MgCu5 (F-43m) by DFT (PBEsol) -> density of states within about 0.4 eV of the Fermi level 0.360 states/eV per atom